Simulation summary

When ordered Hf0.5Ti0.5N(110) surface (#123) (6.6 Å film) is calculated with PBE (remark: doubtful: the k-mesh, or the interpolation on it, may be too coarse), the electronic density of states near the Fermi level (within about 0.2 eV) is 0.434 states/eV per atom.

We ran LDA on a (11-20) slab of RuIr intermetallic (#166) (8.1 Å film) and found that its electronic density of states near the Fermi level (within about 0.2 eV) is 1.279 states/eV per atom.

We ran PW91 on Si2CGe(11-20) surface (#160) (5.3 Å film) and found that its electronic density of states near the Fermi level (within about 0.2 eV) is 0.492 states/eV per atom.

When LaNiBP(100) surface (#129) (12.1 Å film) is calculated with PBEsol, the electronic density of states near the Fermi level (within about 0.2 eV) is 0.384 states/eV per atom.

We ran PBE on a (11-20) slab of zirconium tungsten carbide (ZrWC2) (#187) (9.3 Å film) and found that its electronic density of states near the Fermi level (within about 0.2 eV) is 0.535 states/eV per atom.

When NiCuIn intermetallic (#156) is calculated with PBE, the electronic density of states near the Fermi level (within about 0.2 eV) is 0.497 states/eV per atom.

We ran PBEsol on marcasite NaO2(010) surface (8.3 Å film) and found that its electronic density of states near the Fermi level (within about 0.2 eV) is 1.163 states/eV per atom.

When an isolated sheet of iron sulfide (FeS) (#129) (1 layer) is calculated with PBE+D3(BJ), the electronic density of states near the Fermi level (within about 0.2 eV) is 0.493 states/eV per atom.

We ran r²SCAN on ordered Ba0.5Sr0.5Rh2Ge2(010) surface (#12) (8.4 Å film) and found that its electronic density of states near the Fermi level (within about 0.2 eV) is 0.507 states/eV per atom.

When manganese sulfide (MnS) (#225) is calculated with PBEsol, the electronic density of states near the Fermi level (within about 0.2 eV) is 0.672 states/eV per atom, the average Fermi velocity is 6.022 10⁵ m/s, the DOS spin polarization near EF is -26.86 % and the maximum local spin moment is 3.662 μB. Experimentally, MnS (α, Fm-3m) has an ordered moment of 5 μB (for Mn, 4.2 K).

We ran PBE+D3(BJ) on a sheet of 3R-TaS2 (R3m) (1 layer) and found that its electronic density of states near the Fermi level (within about 0.2 eV) is 0.743 states/eV per atom.

When a slab model of the (100) surface of titanium iridium silicide (TiIrSi2) (about 8 Å thick (on the ordered crystal's own axes), with Co for the outermost Ir) is calculated with PBEsol, the electronic density of states near the Fermi level (within about 0.2 eV) is 0.653 states/eV per atom.

We ran vdW-DF-C09 on the (11-20) surface of TiNbCN (R3m) (9.3 Å film) (remark: doubtful) and found that its electronic density of states near the Fermi level (within about 0.2 eV) is 0.335 states/eV per atom.

We ran PBEsol on a (100) slab of cobalt nickel silicide (Co2NiSi6) (#139) (3.8 Å film) and found that its electronic density of states near the Fermi level (within about 0.2 eV) is 0.495 states/eV per atom.

We ran optB88-vdW on a (110) slab of lead germanide (PbGe) (#216) (11.4 Å film) (remark: doubtful) and found that its electronic density of states near the Fermi level (within about 0.2 eV) is 0.262 states/eV per atom.

We ran PBEsol on a (11-20) slab of ThPb intermetallic (#166) (7.0 Å film) and found that its electronic density of states near the Fermi level (within about 0.2 eV) is 1.047 states/eV per atom.

We ran r2SCAN+rVV10 on NiAl3 intermetallic (#166) and found that its electronic density of states near the Fermi level (within about 0.2 eV) is 0.291 states/eV per atom and its average Fermi velocity is 6.920 10⁵ m/s.

We ran PBEsol on the (11-20) surface of PtSeTe (P3m1) (5.9 Å film) (remark: doubtful) and found that its electronic density of states near the Fermi level (within about 0.2 eV) is 0.395 states/eV per atom.

When a (100) slab of CoFe intermetallic (#65) (5.6 Å film) is calculated with PBEsol, the electronic density of states near the Fermi level (within about 0.2 eV) is 1.042 states/eV per atom, the DOS spin polarization near EF is -76.45 % and the maximum local spin moment is 2.859 μB.

When a (110) slab of strontium palladium bismuth phosphide (SrPd2BiP) (#107) (8.9 Å film) is calculated with r²SCAN (remark: doubtful: the cells may differ in a second way, such as a distortion that only some of them made, so their differences needn't come from the stated change), the electronic density of states near the Fermi level (within about 0.2 eV) is 0.347 states/eV per atom.

We ran PBEsol on alpha-Ti(0001) surface (11.5 Å film) and found that its electronic density of states near the Fermi level (within about 0.2 eV) is 1.420 states/eV per atom.

When beta-Sn-type InSb(100) surface (14.5 Å film) is calculated with LDA, the electronic density of states near the Fermi level (within about 0.2 eV) is 0.470 states/eV per atom.

When an isolated sheet of vanadium tin sulfide (VSn2S6) (#12) (1 layer) is calculated with PBE+D3(BJ), the electronic density of states near the Fermi level (within about 0.2 eV) is 0.362 states/eV per atom, the DOS spin polarization near EF is 97.26 % and the maximum local spin moment is 0.984 μB.

When tetragonal rutile VO2(100) surface (11.5 Å film) is calculated with r²SCAN, the electronic density of states near the Fermi level (within about 0.2 eV) is 0.341 states/eV per atom, the DOS spin polarization near EF is 100 % and the maximum local spin moment is 1.085 μB.

When the (10-10) surface of Pt2Si (P-62m) (5.6 Å film) is calculated with r²SCAN, the electronic density of states near the Fermi level (within about 0.2 eV) is 0.377 states/eV per atom.

When titanium molybdenum nitride (TiMoN2) (#194) is calculated with r²SCAN, the electronic density of states near the Fermi level (within about 0.2 eV) is 0.595 states/eV per atom.

When fluorite-type CoSi2(110) surface (7.5 Å film) is calculated with PW91, the electronic density of states near the Fermi level (within about 0.2 eV) is 0.645 states/eV per atom.

We ran PBEsol on Cu4Al3 (R-3m) and found that its electronic density of states near the Fermi level (within about 0.2 eV) is 0.315 states/eV per atom.

When a (111) slab of auricupride (AuCu3) (4.3 Å film) is calculated with PBE, the electronic density of states near the Fermi level (within about 0.2 eV) is 0.310 states/eV per atom.

When TaAsP(010) surface (#12) (10.0 Å film) is calculated with PBEsol, the electronic density of states near the Fermi level (within about 0.2 eV) is 0.286 states/eV per atom.

When a (0001) slab of La3Y intermetallic (#194) (9.0 Å film) is calculated with PBE, the electronic density of states near the Fermi level (within about 0.2 eV) is 2.502 states/eV per atom.

When the (100) surface of SnSi2CGe2 (Imm2) (7.5 Å film) is calculated with LDA (remark: doubtful), the electronic density of states near the Fermi level (within about 0.2 eV) is 0.220 states/eV per atom.